DFT results

With DFT-r2SCAN, we obtain for Si on Y's site next to interstitial H in cubic Y2O3 [Ia-3] (charge +2, on the Y site with 6 O at 2.25 to 2.33 Å) (remark: such values missed their lab check, which had only other elements) an initial-state Y 3d binding-energy shift from the perfect crystal (one atom 4.8 Å from the defect's centre) of 0.82 eV.
With PBE0-D3(BJ) on r2SCAN+rVV10 geometries, we obtain for the reaction Al-O + HF → Al-F + H-O of one molecule with one Al-O bond in amorphous MgAl2O4 network (attack on Al with 5 O ligands, at one bond of length 1.84 Å selected for a low TS, leaving O attached to 2 Al and 1 Mg at 94° and 141° relative to the bond) (remark: a learned potential made the glass; the attacked bond doesn't fully break) a calculated gap of the cell at Γ (at the transition state) of 6.01 eV and a calculated gap of the cell at Γ (in the product) of 5.88 eV.
With HISS, we obtain for the Si_2O≡Si• dangling bond with added SH, near the HfO2/Si(001) interface (0.6 Å inside the Si from interface 2, where its bottom (001) surface meets HfO2) (remark: one site in one model; the site was built around H, so may be tight; a lower structure may be missing; the passivant also bonds to other atoms; not checked against measurements) a passivation reaction energy (negative if exothermic) exchanging atoms with orthorhombic S8 and H2 molecules (Fermi level at mid-gap of Si) of -2.08 eV and a passivation reaction energy (negative if exothermic) from H2S, releasing 1/2 H2 (Fermi level at mid-gap of Si) of -1.58 eV.
With ωB97M-V/SMD//B3LYP-D4, we obtain for the aqueous cleavage of the Sc-N bond of ScCl2(H2O)-NHSc(OH)2(H2O) (a cluster model of ScN) by water (3 further explicit waters, in pure water, hydrolysis) (remark: this method missed its lab check; the metal has fewer neighbors than in many solids, so may react far more easily than its film; the metal may hold too few waters; ωB97M-V's barriers on metals are below measured ones; forms with a further bridge, which can be much lower, were left out) a Gibbs energy barrier at 25 °C (largest rise from the reactants or any minimum reached first) of 68.6 kJ/mol and a log10 of the Eyring rate per bond in s⁻¹ (25 °C, in pure water) of 0.8.
With PBEsol ΔSCF on r2SCAN+rVV10 geometries, we obtain for a C atom (in C4H10N; bonded to 2 H, N and C; one of 2 alike) of the adsorbed product of the step SiH2(NEt2)2 → SiH2(NEt2)* + NEt2* on clean (-111) face of HfO2 in the monoclinic phase (coverage = 0.76/nm2) (remark: its lab check passed, but had no case like this; the product may have lower forms) a core-level C 1s binding energy (from the vacuum level of the adsorbate-free surface, calibrated to one measured line) of 289.89 eV.
Calculations on oxygen interstitial defect in a-Ga-Zn-O, Ga/Zn = 5/1 (site hosting a peroxide anion at net defect charge 0, cation–O distances 1.98 Å (Ga) and 2.02 Å (Zn) for one atom, 1.89 Å (Ga) and 2.06 Å (Zn) for the other) with DD-PBE0 (remark: a learned potential made the glass; not checked against measurements, and a related check on crystals missed; a single hole may be bound too weakly; one site in one model; includes a lasting rearrangement of the glass) yield an effective correlation energy U of -0.90 eV.
With PBE0-D3(BJ)//ωB97X-D3(BJ), we obtain for the formation of Hf(CH3O)3(HCHO) and H2O from Hf(CH3O)4 and OH via gas-phase abstraction (remark: the same calculation in ωB97M-V missed its lab check on transition metals' reaction enthalpies) a reaction enthalpy at 298 K of -100.1 kJ/mol.
With rev-vdW-DF2, we obtain for the reaction Ni(tmeda)* → Ni* + tmeda* on Al-terminated NiAl(100) (tmeda: tetramethylethylenediamine) (remark: this method missed its lab check) an activation barrier from the adsorbed reactant of 0.81 eV.
With HSE06-D3(BJ)//r2SCAN+rVV10, we obtain for the reaction N-H* + Ti(OMe)4 → N-Ti(OMe)3* + MeOH (first ligand exchange) on β-Si3N4(0001) with 6.0 NH2 and 6.0 NH per nm² (1.50 nm² cell) (remark: r2SCAN+rVV10 missed its lab check on barriers) an activation barrier (from the adsorbed state) of 0.66 eV, a transition-state energy (relative to the separated reactants) of -0.27 eV, a reverse barrier (from the adsorbed products) of 0.30 eV and an overall barrier (largest rise from any state to a later one, desorption included) of 0.81 eV.
Calculations on the reaction (O)2Ti(NMe2)2* + H2O → (O)2Ti(NMe2)(OH)* + HNMe2 (co-reactant's ligand exchange; following O-H* + Ti(NMe2)4 → O-Ti(NMe2)3* + HNMe2 and then O-H* + O-Ti(NMe2)3* → (O)2Ti(NMe2)2* + HNMe2; the grafted Ti is bonded to two O of the surface) on OH-terminated anatase TiO2(001) with 4.7 terminal OH groups per nm² (slab model with a 1.28 nm² lateral cell) with transition-state theory on ωB97M-V//r2SCAN+rVV10 (remark: r2SCAN+rVV10 missed its lab check on barriers; the starting fragment isn't quite the equation's) yield a log10 of the rate of crossing the barrier in s⁻¹ (from the gas at 1 Torr, per free site, 200 °C) of 1.1, a log10 of the rate of crossing the barrier in s⁻¹ (from the gas at 1 Torr, per free site, 300 °C) of 1.0 and a log10 of the rate of crossing the barrier in s⁻¹ (from the gas at 1 Torr, per free site, 400 °C) of 0.9.
Calculations on Sc/P-codoped HfO2 in the antipolar Pbca phase, 3.12 cation% Sc and 3.12 cation% P (fully relaxed, single Hf30ScPO64 SQS) with HSE06 on r2SCAN+rVV10 geometries (remark: not checked against measurements) yield a calculated band gap (counting any defect levels) of 5.8 eV.
With rev-vdW-DF2//r2SCAN+rVV10, we obtain for the etch step *Ga + *AsH2 + HBr(g) → *Ga-Br + AsH3(g) (HBr turning AsH2 into AsH3, with its Br going to Ga; once the site has reacted with 2 HBr) on bare In0.5Ga0.5As(110) (1.46 nm² cell) (remark: not checked against measurements; a better way to the gas may need less; includes a rearrangement after desorption; the alloy is an ordered stand-in) a desorption energy of the gaseous product of -0.05 eV.
With r2SCAN+rVV10, we obtain for a surface Ni atom (bonded to 4 Si, and to S of the adsorbate; 0.2 Å above the adsorbate-free surface's top heavy atom) beside reacted SF4 (split into F2S (on Ni) and 2 × F (on Si)) on bare, unpassivated NiSi(010) (space group No. 62, Pnma setting, b shortest) (coverage = 0.89/nm2) (remark: the thin slab distorts; the surface is metastable, as it has a lower form; other products may be lower) a shortest bond length Ni-Si of 2.27 Å, a longest bond length Ni-Si of 2.38 Å and a bond length Ni-S (to the adsorbate) of 2.10 Å.
With rev-vdW-DF2, we obtain for the reaction Al(N(CH3)2)2(CH3O)* → Al(N(CH3)2)2* + CH3O* on Al-terminated D023-ZrAl3(110) a Al-O distance in the transition state (breaking bond) of 2.87 Å, a magnitude of the transition state's imaginary frequency (rigid slab) of 141 cm-1, a net Bader charge on the adsorbate in the transition state of -1.56 e and a zero-point correction to the forward barrier of -0.05 eV.
With r2SCAN ΔSCF on r2SCAN+rVV10 geometries, we obtain for a C atom (in C8H25N4Zr; bonded to 3 H and N; one of 8 alike) of reacted Zr(NMe2)4 (turned into C8H25N4Zr (with H from the slab, on O)) on α-quartz SiO2(0001) with 9.7 geminal silanols per nm² (coverage 0.70 per nm²) (remark: not checked against measurements; other products may be lower) a core-level C 1s binding-energy shift (relative to C bonded to 3 H and N in gaseous Zr(NMe2)4, a mean over 8 such atoms) of -0.21 eV, an initial-state part of the C 1s shift (relative to C bonded to 3 H and N in gaseous Zr(NMe2)4, a mean over 8 such atoms) of 0.39 eV and a final-state (screening) part of the C 1s shift (relative to C bonded to 3 H and N in gaseous Zr(NMe2)4, a mean over 8 such atoms) of -0.60 eV.
Calculations on an O atom (bonded to 1 Ga and 2 Zn; 2.73 Å from the defect) at interstitial H (charge +1; as a hydroxyl; nearest metals Zn at 2.5 Å, Ga at 2.5 Å, Zn at 2.5 Å, Zn at 2.6 Å and Zn at 2.7 Å) in amorphous oxide of Ga and Zn in the atomic ratio 1:5 with DFT-r2SCAN (remark: such values missed their lab check; a learned potential made the glass) yield a quadrupole coupling C_Q of ¹⁷O of 5.10 MHz and a field-gradient asymmetry η of 0.82.
With HSE06 on r2SCAN geometries, we obtain for an O atom (bonded to 3 Ga at 1.84 to 1.98 Å) in amorphous In-Ga oxide (In:Ga = 1:2) (defect-free, quenched sample 7) (remark: such values missed their lab check; a learned potential made the glass) a quadrupole coupling C_Q of ¹⁷O of 5.41 MHz.
With PBEsol on HSE06 geometries, we obtain for Mo_Ga in monoclinic Ga2O3 (charge +2, spin 1/2, on the Ga site with 6 O at a mean 2.00 Å, about Cs symmetry, nucleus: Ga with 4 O at 1.82 to 1.91 Å, 3.52 Å from the atom with the most spin, mean of 2 alike) (remark: the isotropic part lacks core polarization) an isotropic ⁶⁹Ga hyperfine coupling a of 12.5 MHz and an axial ⁶⁹Ga hyperfine coupling b (A∥ = a + 2b) of 0.85 MHz.
With r2SCAN+rVV10, we obtain for a surface Co atom (bonded to 7 Si, and to W of the adsorbate; 0.3 Å below the adsorbate-free surface's top heavy atom) beside reacted WCl6 (split into Cl5W (on Co and Si) and Cl (on Si)) on bare CoSi2(111), ending in a Si-Co-Si trilayer (coverage 0.91 per nm²) (remark: other products may be lower) a shortest bond length Co-Si of 2.23 Å, a longest bond length Co-Si of 2.57 Å and a bond length Co-W (to the adsorbate) of 2.41 Å.
Calculations on a C atom (in C5H5; bonded to H and 2 C; C-C 1.36 to 1.47 Å; one of 2 alike) of the adsorbed product of the step MgCp2 → Mg(C5H5)* + C5H5* on pristine p(2×2)-reconstructed Si(100) with buckled dimers (coverage = 0.85/nm2) with HSE06 ΔSCF on r2SCAN+rVV10 geometries (remark: not checked against measurements; the product may have lower forms; less sure, as electrons probably drifted into a level that the hole pulls down) yield a core-level C 1s binding-energy shift (relative to C bonded to H, 2 C and Mg in gaseous MgCp2) of -0.29 eV.
With DFT-PBEsol, we obtain for terbium-doped HfO2 in the polar Pca2_1 phase, Tb on 12.5% of cation sites with compensating V_O on 3.12% of O sites (fully relaxed, one Hf28Tb4O62 SQS, uniform switching through the tetragonal P4_2/nmc structure) (remark: not checked against measurements) a switching barrier of 38.7 meV per formula unit, an energy of the reversed state relative to the start, with the dopants left in place of 35.2 meV per formula unit and a spontaneous polarization (half the charge switched along c) of 37.6 μC/cm².
With RPBE on rescaled r2SCAN geometries, we obtain for a freestanding nanowire (growth direction [100], diameter 0.62 nm) of Al3Hf [I4/mmm] (D022, Al5Hf2 per repeat unit (7 atoms), T = 300 K, conduction along the nanowire axis) (remark: not checked against measurements; very sensitive to the Fermi level; run without spin, though it may be magnetic) a ballistic conductance of 2.63 G₀, a ballistic conductance per cross-sectional area of 0.654 ×10¹⁵ S/m², a ratio to the bulk's ballistic conductance per area of 1.28 and a ratio to the bulk's conductivity (at the same constant relaxation time) of 0.658.
With DFT-r2SCAN, we obtain for polar orthorhombic (Pca21) Hf0.5Zr0.5O2 with uncompensated vacancies on 3.12% of the O sites ((001) film at -2% biaxial strain, one quasi-random Hf16Zr16O62 cell, single domain, axis 1 the long one and 3 along the polarization as counted from fluorite) (remark: not checked against measurements) an elastic constant C44 of 94 GPa, an elastic constant C55 of 100 GPa and an elastic constant C66 of 148 GPa.
With DFT-r2SCAN, we obtain for the (Pt_W–Va_W) defect complex in W (at the global minimum of its migration energy profile) (remark: the same calculation in PBEsol missed its lab check) a relaxation volume of -6.7 Å³.
Calculations on the gas-phase dissociative ionization e⁻ + W(vtms)(CO)4 → W(vtms)(CO)3 + CO⁺ + 2 e⁻ (vtms: vinyltrimethylsilane) with r2SCAN-D4//ωB97X-D3(BJ) (remark: not checked against measurements) yield a thermochemical threshold energy at 0 K of 15.51 eV.
Calculations on a surface Cu atom (bonded to 8 Cu, and to Si of the adsorbate; level with the adsorbate-free surface's top heavy atom) beside reacted SiH2Cl2 (split into ClH2Si (on Cu) and Cl (on Cu)) on pristine Cu(100) (coverage = 0.99/nm2) with r2SCAN ΔSCF on r2SCAN+rVV10 geometries (remark: its lab check passed, but had no case like this; other products may be lower) yield a core-level Cu 2p3/2 binding energy (from the Fermi level, calibrated to one measured line) of 933.07 eV, a core-level Cu 2p3/2 binding-energy shift (relative to the substrate's own line) of 0.26 eV, an initial-state part of the Cu 2p3/2 shift (relative to the substrate's own line) of 0.33 eV and a final-state (screening) part of the Cu 2p3/2 shift (relative to the substrate's own line) of -0.07 eV.
Calculations on PtSSe over PtS2 (Se, Pt and S planes from the bottom up) under AbC AbC-to-AbC BcA sliding (bottom-up stacking notation, uppercase anions, strained into a commensurate 1×1 cell) with r2SCAN+rVV10 (remark: not checked against measurements) yield a lattice constant of 3.565 Å, a biaxial strain of the PtS2 layer of 1.06 %, a biaxial strain of the PtSSe (Se-Pt-S from the bottom) layer of -1.16 %, a magnitude of the electrostatic potential step across a lone PtSSe layer on this lattice of 0.736 V, a change in the electrostatic potential step (vacuum above minus below) of -48.6 mV and a switchable 2D polarization (half the magnitude of the change in the vertical dipole per area) of 0.215 pC/m.
Calculations on the (Sc_Ga–N_i) defect complex in GaN (charge +2, spin 1/2, about Cs symmetry, nucleus: Ga with 3 N at 1.87 Å, 2.56 Å from the atom with the most spin) with DD-PBE0 on HSE06 geometries yield a quadrupole coupling eQVzz/h of ⁶⁹Ga of 107 MHz and a net spin on the atom (in its Voronoi cell) of -0.001 electrons.
Calculations on a Zn atom (neighbours O at 1.95, 2.02 and 2.15 Å; H at 1.63 Å; nearest metal Zn at 3.09 Å; 1.63 Å from the defect) at two interstitial H from a split H2 (charge 0; as one H on metal and a hydroxyl; the metals nearest to either H are Zn at 1.6 Å, Zn at 1.7 Å, Zn at 2.5 Å, Zn at 2.5 Å and In at 2.7 Å) in amorphous oxide of In and Zn in the atomic ratio 1:3 with LAK on r2SCAN geometries (remark: such values missed their lab check; a learned potential made the glass; includes a lasting rearrangement of the glass) yield a quadrupole coupling C_Q of ⁶⁷Zn of 34.9 MHz and a field-gradient asymmetry η of 0.38.
With DFT-r2SCAN, we obtain for an O atom (bonded to 2 In and 2 Ga at 1.88 to 2.35 Å) in amorphous oxide of In and Ga in the atomic ratio 1:1 (pristine, quenched model 6) (remark: such values missed their lab check; a learned potential made the glass) a quadrupole coupling C_Q of ¹⁷O of -2.11 MHz and a field-gradient asymmetry η of 0.75.
With DD-PBE0 on HSE06 geometries, we obtain for the (Ca_Al–Ga_Al) defect complex in α-Al2O3 (charge 0, spin 1/2, about C1 symmetry, nucleus: Ga with 5 O at 1.84 to 2.10 Å, part of the defect, 2.3 Å from the atom with the most spin) (remark: the isotropic part lacks core polarization) an isotropic ⁶⁹Ga hyperfine coupling a of -79.9 MHz and an axial ⁶⁹Ga hyperfine coupling b (A∥ = a + 2b) of -2.89 MHz.
Calculations on the transition state for diffusion of P into the Si-terminated C54-TiSi2(111) surface (axes a < b < c, 1.5 P atoms/nm², between its most stable site up to 2.15 Å deep and that 2.15 to 4.3 Å deep) with rev-vdW-DF2 (remark: the clean surface is partly reconstructed; the saddle leads to a state with a displaced host atom) yield a height of P above the clean surface's top atoms of -3.31 Å, a distance from P to the nearest Ti of 2.53 Å and a Bader charge of P of -1.82 e.